First-principles data

| formula | case | functional | remark | min. principal dielectric constant (static) | second-largest principal static dielectric constant | static dielectric constant κ along the highest-permittivity principal axis |
|---|---|---|---|---|---|---|
| (Na, Nb) co-substituted perovskite CaTiO<sub>3</sub> (4 Na on Ca sites and 4 Nb on Ti sites per 8 formula units) | one quasi-random cell, stress-free, space group P1, pseudocubic axes a ≤ b ≤ c, single domain at 0 K and fixed strain | r²SCAN+rVV10 with PBEsol's Born charges and ε∞ | this method missed its lab check; the perovskite cell's tilts and polarity may come from its cation order; the cell is polar, so this may be a frozen ferroelectric's response; its force constants are noisier than usual; r2SCAN+rVV10 overestimates undoped CaTiO3's permittivity | 102 | 132 | 163 |
| (Sr, Zr) co-substituted perovskite BaTiO<sub>3</sub> (2 Sr on Ba sites and 2 Zr on Ti sites per 8 formula units) | one quasi-random cell, stress-free, space group Cm, pseudocubic axes a ≤ b ≤ c, single domain at 0 K and fixed strain | LDA | the same calculation in r2SCAN+rVV10 missed its lab check; the cell is polar, so this may be a frozen ferroelectric's response; its symmetry isn't settled | 32.9 | 72.5 | 76.2 |
| RP-phase Sr<sub>5</sub>Ti<sub>4</sub>O<sub>13</sub> co-doped with 2 La at the Sr site and 2 Al at the Ti site per 2 f.u. | lowest arrangement found, stress-free, space group P-1, the ideal Ruddlesden-Popper cell's axes a ≤ b, single domain at 0 K and fixed strain | r²SCAN+rVV10 with PBEsol's Born charges and ε∞ | this method missed its lab check; its symmetry isn't settled | 28.6 | 65.0 | 65.1 |
| indium- and tungsten-doped TiO<sub>2</sub> anatase (2 In and 1 W in place of titanium in 16 formula units) | lowest arrangement found, stress-free, space group C2, the ideal anatase cell's axes a ≤ b, single domain at 0 K and fixed strain | r²SCAN+rVV10 with PBEsol's Born charges and ε∞ | this method missed its lab check; the cell is polar, so this may be a frozen ferroelectric's response | 23.0 | 53.3 | 57.4 |